{"compound": "Si(100)-(2×1) with H-saturated dimers (1 H on each dimer Si)", "system": "one impact of a neutral 50 eV Ar atom, perpendicular incidence, path 0.35 Å from H lying 1.4 Å above the top and 0.28 Å from Si lying at the top itself, slab temperature 0 K", "method": "PBEsol on r2SCAN geometries", "remark": "not checked against measurements; not converged with the k-mesh; one trajectory, not a mean", "permanent energy change of the relaxed substrate and any sputtered or scattered species at rest, referenced to the unbombarded substrate and free projectile [eV]": 8.52}